Simulation summary

| Crystal | Symmetry | System | Method | Remark | Density of electronic states g(E) within roughly 0.4 eV on either side of the Fermi level [states/eV per atom] |
|---|---|---|---|---|---|
| In$_3$Se$_2$ | R$\bar{3}$m | - | DFT-LDA | - | 0.279 |
| Sn$_3$Ge$_7$ | I$\bar{4}$m2 | - | SCAN | - | 0.103 |
| RhPdZnGa | P4mm | neutral Pd-on-Zn antisite, 32-atom cell | HSE06 hybrid DFT | - | 0.216 |
| Cu$_2$C$_3$S$_3$ | P$\bar{1}$ | - | vdW-DF3-opt2 | doubtful: the average over energy may be far from the value at the Fermi level itself, and can even change the other way | 0.216 |
| PtNiCu2 | I-4m2 | - | HSE06 hybrid DFT | doubtful: the average over energy may be far from the value at the Fermi level itself, and can even change the other way | 0.572 |
| NbHf$_4$C$_2$N$_3$ | C2/m | - | optB88-vdW | - | 0.287 |
| CoMn$_8$ | I4/mmm | - | DFT (PBEsol) | not the ground state; doubtful | 1.501 |
| TaRu5 | C2/c | - | vdW-DF3-opt1 | - | 1.000 |